| crystal | symmetry | case | method | remark | result |
|---|---|---|---|---|---|
| lithium yttrium telluride (LiY3Te4) | I4/mmm | (1 0 0) surface | RPBE | on (100), next to Y | dissociative adsorption barrier of gas-phase NH3 (RPBE) 0.82 eV; RPBE energy barrier for NH3 dissociation from the molecularly adsorbed state 1.52 eV; NH3 dissociation TS energy (RPBE) 0.822 eV; RPBE energy of NH3 fragments coadsorbed on neighboring sites -0.63 eV |
| scandium germanide (Sc2Ge3) | Immm | (0 1 1) surface | RPBE | on (011), N next to Sc, H to Ge and Sc | dissociative adsorption barrier of gas-phase NH3 (RPBE) 0.50 eV; RPBE energy barrier for NH3 dissociation from the molecularly adsorbed state 1.16 eV; NH3 dissociation TS energy (RPBE) 0.499 eV; RPBE energy of NH3 fragments coadsorbed on neighboring sites -0.23 eV |
| Ca7Ge3O2(0 1 0) | Cmmm | - | RPBE | on (010), N next to Ca, H to Ca and Ge | dissociative adsorption barrier of gas-phase NH3 (RPBE) 0.46 eV; RPBE energy barrier for NH3 dissociation from the molecularly adsorbed state 1.05 eV; NH3 dissociation TS energy (RPBE) 0.455 eV |
| thiospinel CuZr2S4(1 0 0) | - | - | RPBE | on the second side of (100), N next to Zr, H to S | dissociative adsorption barrier of gas-phase NH3 (RPBE) 0.64 eV; RPBE energy barrier for NH3 dissociation from the molecularly adsorbed state 1.43 eV; NH3 dissociation TS energy (RPBE) 0.644 eV; RPBE energy of NH3 fragments coadsorbed on neighboring sites 0.36 eV |
| hafnium niobium carbide (HfNbC2) | R-3m | (10-14) surface | RPBE | on (10−14), N next to Hf, H to C and Hf | dissociative adsorption barrier of gas-phase NH3 (RPBE) 0.42 eV; RPBE energy barrier for NH3 dissociation from the molecularly adsorbed state 0.98 eV; NH3 dissociation TS energy (RPBE) 0.415 eV |